Computed values

Calculations on Ta$_3$VB$_8$ (P6/mmm) with r2SCAN meta-GGA yield an electrons per atom (filled shells, Ta 5d) of 3.9, a band centre from the Fermi level (filled shells, Ta 5d) of -5.06 eV, an electrons per atom (filled shells, V 3d) of 3.9, a band centre from the Fermi level (filled shells, V 3d) of -3.32 eV, an electrons per atom (filled shells, B 2p) of 2.5 and a band centre from the Fermi level (filled shells, B 2p) of -6.71 eV. Calculations on Na3Sc3ZrTe8 (R-3m) with r2SCAN+rVV10 yield an electrons per atom (filled shells, Sc 3d) of 1.7, an electrons per atom (filled shells, Zr 4d) of 2.7, an electrons per atom (filled shells, Te 5s) of 1.8, a band centre from the valence band top (filled shells, Te 5s) of -10.81 eV, an electrons per atom (filled shells, Te 5p) of 4.8 and a band centre from the valence band top (filled shells, Te 5p) of -2.39 eV.